DFT results

crystal, case, method, remark, result
(101)-oriented alpha-cristobalite SiO₂ with a silanol number of 4.9 OH/nm2 (all single silanols), "reaction O-AlCl(OH)* + H2O → O-Al(OH)2* + HCl (co-reactant's ligand exchange; following O-H* + AlCl3 → O-AlCl2* + HCl and then O-AlCl2* + H2O → O-AlCl(OH)* + HCl; the grafted Al is bonded to one O and one OH of the surface), cell area 1.63 nm²", transition-state theory on HSE06-D3(BJ)//r2SCAN+rVV10, r2SCAN+rVV10 missed its lab check on barriers; a higher saddle may lie on the way; the products lie above the transition state, log10 of the first-order rate constant in s⁻¹ for barrier crossing from the adsorbed state at 400 °C 5.1
(0001) surface of β-Si₃N₄ covered with 6.0 F/nm² and 6.0 NH/nm², "ligand transfer F* + Ga(NMe2)3 → NMe2* + GaF(NMe2)2, which hands NMe2 to a top Si atom (originally bonded to 3 N and 1 F), 1.50 nm² supercell", transition-state theory on ωB97M-V//r2SCAN+rVV10, r2SCAN+rVV10 missed its lab check on barriers, log10 of the first-order rate constant in s⁻¹ for reaction of the adsorbed reactant at 150 °C -1.5; log10 of the first-order rate constant in s⁻¹ for reaction of the adsorbed reactant at 250 °C 0.9; log10 of the first-order rate constant in s⁻¹ for reaction of the adsorbed reactant at 350 °C 2.5
hydroxylated α-Al₂O₃(0001) slab carrying 15.3 bridging OH groups per square nanometre, "reaction O-H* + SiI4 → O-SiI3* + HI (first ligand exchange), cell area 1.37 nm²", transition-state theory on HSE06-D3(BJ)//r2SCAN+rVV10, r2SCAN+rVV10 missed its lab check on barriers, log10 of the first-order rate constant in s⁻¹ for barrier crossing from the adsorbed state at 300 °C 2.3; log10 of the first-order rate constant in s⁻¹ for barrier crossing from the adsorbed state at 400 °C 3.8
"Si(111), with one H on each top Si atom", "reaction Si-H* + Zr(NMe2)4 → Si-Zr(NMe2)3* + HNMe2 (ligand exchange on a hydrogen-ended surface), 1.15 nm² cell", transition-state theory on r2SCAN+rVV10, not checked against measurements; a lower path may exist, log10 of the first-order rate constant in s⁻¹ for barrier crossing from the adsorbed state at 100 °C 5.9; log10 of the first-order rate constant in s⁻¹ for barrier crossing from the adsorbed state at 200 °C 7.4; log10 of the first-order rate constant in s⁻¹ for barrier crossing from the adsorbed state at 300 °C 8.4; log10 of the first-order rate constant in s⁻¹ for barrier crossing from the adsorbed state at 400 °C 9.1
Ge(110):H (1 H per top Ge), "etch step (*Ge)(*GeH)Ge(OH)2 + H2O(g) + H2O(g) → (*GeH)Ge(OH)3 + *GeH + H2O(g) (H2O breaking the Ge-Ge back bond, with a second H2O as the proton's relay; once the site has reacted with 1 H2O), cell area 1.36 nm²", transition-state theory on rev-vdW-DF2//r2SCAN+rVV10, r2SCAN+rVV10 missed its lab check on barriers, base-10 logarithm of the first-order rate constant in s⁻¹ for reaction of the adsorbed reactant at 25 °C -0.7; base-10 logarithm of the first-order rate constant in s⁻¹ for reaction of the adsorbed reactant at 250 °C 5.1; base-10 logarithm of the first-order rate constant in s⁻¹ for reaction of the adsorbed reactant at 600 °C 8.2
otherwise pristine AlN(101̄0) surface, "reaction SiH3* → SiH2* + H* (decomposition of an adsorbed fragment; the group's H moves to a surface Al atom that is three or more bonds from its site, and its Si atom bonds to a surface N atom that is two bonds from its site) at two bonded surface atoms (Al-H and N-SiH3), cell area 1.23 nm²", transition-state theory on HSE06-D3(BJ)//r2SCAN+rVV10, r2SCAN+rVV10 missed its lab check on barriers, log₁₀[k(1100 °C)/s⁻¹] for the barrier-crossing step 8.2; log₁₀[k(1350 °C)/s⁻¹] for the barrier-crossing step 8.9; log₁₀[k(1600 °C)/s⁻¹] for the barrier-crossing step 9.5
"m-HfO₂(1̄11) surface with mixed hydroxylation, 2.3 bridging and 2.3 terminal OH per nm²", "reaction O-Ta(NMe2)4* + H2O → O-Ta(NMe2)3(OH)* + HNMe2 (co-reactant's ligand exchange; following O-H* + Ta(NMe2)5 → O-Ta(NMe2)4* + HNMe2; the grafted Ta is bonded to one O and one OH of the surface), 1.31 nm² supercell", transition-state theory on ωB97M-V//r2SCAN+rVV10, r2SCAN+rVV10 missed its lab check on barriers; a barrierless path may exist; the barrier may be largely the molecule's release from another site, "log₁₀ of the first-order rate constant for reaction from the adsorbed state, in s⁻¹, at 400 °C 4.2"
hydroxylated rutile-phase SnO₂(110) bearing 4.7 terminal and 4.7 bridging OH groups per nm², "reaction OH* + H2S → SH* + H2O (surface group's replacement), 1.29 nm² supercell", transition-state theory on rev-vdW-DF2//r2SCAN+rVV10, not checked against measurements; sensitive to the slab's thickness, "log₁₀ of the first-order rate constant for reaction from the adsorbed state, in s⁻¹, at 300 °C 2.2; log₁₀ of the first-order rate constant for reaction from the adsorbed state, in s⁻¹, at 400 °C 3.6"